Calculated properties

Within HSE, CaSiH6 in R-3 is found to have a calculated smallest valence-to-conduction band gap at the same k-point of 4.467 eV and a harmonic mean of the directional hole effective masses of 0.802 m₀.
Within HSE, SnGaCa in P63/mmc (at a pressure of 1 GPa) is found to have a calculated E_gap of 0.0 eV.
Within LDA, WCoY2O6 in R-3 (in the ferromagnetic phase) is found to have a density of states within about 0.2 eV of the Fermi energy of 0.428 states/eV per atom, a spin polarisation near the Fermi level of 2.91 % and a maximum site-projected spin moment of 1.950 Bohr magnetons.
AuRh2 in P-3m1 was studied in GGA-PBEsol, where its density of states within about 0.2 eV of the Fermi energy equals 1.330 states/eV per atom and its ⟨vF⟩ equals 3.559 10⁵ m/s.